Computed values

We ran DFT (PBE) on Ti3FeSi4 (R3) (on the lattice of Mn3FeSi4) and found that its DOS within ~0.2 eV of E_F is 0.622 states/eV per atom.

When C54-titanium disilicide (uniaxial strain ε = +2% along [001]) is calculated with vdW-DF-C09, the DOS within ~0.2 eV of E_F is 0.384 states/eV per atom.

We ran DFT-LDA on Sb4As3I3 (Cm) (+4.5% uniaxial strain along [001], other dimensions held) and found that its DOS within ~0.2 eV of E_F is 0.170 states/eV per atom.

We ran DFT (PBE) on tetragonal NiCdInZn (P4mm) (with the lattice vectors of PtCdInZn) and found that its DOS within ~0.2 eV of E_F is 0.347 states/eV per atom and its average band velocity magnitude at E_F is 7.500 10⁵ m/s.

We ran DFT-LDA on trigonal zirconium(IV) telluride (P-3m1) ((0001) biaxial strain, ε_∥ = +1%, ε_⊥ = 0) and found that its DOS within ~0.2 eV of E_F is 0.334 states/eV per atom, its average band velocity magnitude at E_F is 5.205 10⁵ m/s, its strain energy is 1.749 meV/atom and its mean in-plane stress (negative in compression) is 0.969 GPa.

We ran DFT (PBE) on rock salt vanadium(III) nitride and found that its DOS within ~0.2 eV of E_F is 0.810 states/eV per atom and its average band velocity magnitude at E_F is 4.391 10⁵ m/s.

We ran DFT (PBE) on rhombohedral Ca3La3CdPb (R-3m) and found that its DOS within ~0.2 eV of E_F is 1.133 states/eV per atom.

When Fe6GaSn (P-6m2) (no spin) is calculated with SCAN, the DOS within ~0.2 eV of E_F is 2.505 states/eV per atom.

We ran DFT-LDA on monoclinic Sn2Ge2Se3Te3 (Cm) and found that its DOS within ~0.2 eV of E_F is 0.397 states/eV per atom.

We ran DFT (PBEsol) on cubic ZnAg2Sn (Fm-3m) and found that its DOS within ~0.2 eV of E_F is 0.335 states/eV per atom and its average band velocity magnitude at E_F is 10.75 10⁵ m/s.

We ran LDA (VWN) on hexagonal Ti3Pb (P63/mmc) and found that its DOS within ~0.2 eV of E_F is 1.157 states/eV per atom.

When tetragonal WAl3 (I4/mmm) is calculated with DFT-LDA, the DOS within ~0.2 eV of E_F is 0.676 states/eV per atom and the average band velocity magnitude at E_F is 3.716 10⁵ m/s.

When WNbS2Se2 (P3m1) is calculated with vdW-DF-cx, the DOS within ~0.2 eV of E_F is 0.463 states/eV per atom.

We ran DFT (PBE) on hexagonal TaNbC2 (P-6m2) (uniaxial strain ε = +1% along [11-20]) and found that its DOS within ~0.2 eV of E_F is 0.447 states/eV per atom, its average band velocity magnitude at E_F is 5.933 10⁵ m/s and its uniaxial stress σ (positive in tension) is -0.158 GPa.

We ran r2SCAN meta-GGA on orthorhombic NbTi2Al6 (C222) (with the lattice vectors of NbW2Al6) and found that its DOS within ~0.2 eV of E_F is 0.987 states/eV per atom.

When 1T-niobium(IV) telluride (P-3m1) is calculated with PBE+D3(BJ), the DOS within ~0.2 eV of E_F is 0.651 states/eV per atom and the average band velocity magnitude at E_F is 4.613 10⁵ m/s.

When tetragonal BaPd2P2 (P4/mmm) (with the lattice vectors of BaPd2As2) is calculated with LAK (remark: doubtful), the DOS within ~0.2 eV of E_F is 0.215 states/eV per atom.

When BaSrHfRuO6 (F-43m) is calculated with DFT (PBEsol), the DOS within ~0.2 eV of E_F is 0.265 states/eV per atom, the DOS spin polarization near E_F is -94.14 % and the largest atomic spin magnetic moment is 1.511 μ_B.

When ZrRuN2 (P-3m1) is calculated with LDA (VWN), the DOS within ~0.2 eV of E_F is 0.730 states/eV per atom.

We ran DFT (PBE) on rock-salt HfN (Fm-3m) (+0.75% biaxial strain in the (001) plane) and found that its DOS within ~0.2 eV of E_F is 0.319 states/eV per atom, its average band velocity magnitude at E_F is 10.44 10⁵ m/s, its strain energy is 2.565 meV/atom and its mean in-plane stress (negative in compression) is 4.575 GPa.

We ran DFT-LDA on trigonal Pb2Si3C3Sn2 (P3m1) and found that its DOS within ~0.2 eV of E_F is 0.332 states/eV per atom.

When Co4Al3Fe (P4/mmm) is calculated with r2SCAN meta-GGA, the DOS within ~0.2 eV of E_F is 0.391 states/eV per atom, the DOS spin polarization near E_F is 18.31 % and the largest atomic spin magnetic moment is 2.988 μ_B.

When hexagonal Ti4CdSnC2 (P-6m2) (with the lattice vectors of Zr4CdSnC2) is calculated with TPSS, the DOS within ~0.2 eV of E_F is 0.614 states/eV per atom.

When orthorhombic NbNi3 (Pmmn) ((001) biaxial strain, ε_∥ = -3%, ε_⊥ = 0) is calculated with DFT (PBE), the DOS within ~0.2 eV of E_F is 0.616 states/eV per atom, the strain energy is 37.56 meV/atom and the mean in-plane stress (negative in compression) is -16.89 GPa.

We ran DFT (PBEsol) on orthorhombic YNbCoAu (Amm2) (uniaxial strain ε = -1.5% along [001]) and found that its DOS within ~0.2 eV of E_F is 0.544 states/eV per atom, its average band velocity magnitude at E_F is 3.354 10⁵ m/s, its strain energy is 0.730 meV/atom and its uniaxial stress σ (positive in tension) is -0.743 GPa.

When tetragonal Ni4AgCuSn2 (P4/mmm) (uniaxial strain ε = +1% along [100]) is calculated with DFT (PBEsol), the DOS within ~0.2 eV of E_F is 0.553 states/eV per atom, the strain energy is 0.017 meV/atom and the uniaxial stress σ (positive in tension) is -0.028 GPa.

When Cu3Co (P4/mmm) is calculated with r2SCAN meta-GGA, the DOS within ~0.2 eV of E_F is 0.384 states/eV per atom, the average band velocity magnitude at E_F is 5.882 10⁵ m/s, the DOS spin polarization near E_F is -23.67 % and the largest atomic spin magnetic moment is 1.955 μ_B.

We ran DFT (PBEsol) on rhombohedral RuNi (R-3m) and found that its DOS within ~0.2 eV of E_F is 1.343 states/eV per atom and its average band velocity magnitude at E_F is 3.582 10⁵ m/s.

We ran PBE+rVV10L on rhombohedral CdSiSeTe2 (R3m) (remark: doubtful: the k-mesh, or the interpolation on it, may be too coarse) and found that its DOS within ~0.2 eV of E_F is 0.456 states/eV per atom.

When L12 TaCo3 (Pm-3m) is calculated with r2SCAN meta-GGA, the DOS within ~0.2 eV of E_F is 0.688 states/eV per atom and the average band velocity magnitude at E_F is 2.993 10⁵ m/s.

We ran vdW-DF-C09 on Pd3In2 (R-3m) and found that its DOS within ~0.2 eV of E_F is 0.389 states/eV per atom.

When tetragonal SrCaMoO4 (I4mm) is calculated with DFT (PBE), the DOS within ~0.2 eV of E_F is 0.358 states/eV per atom.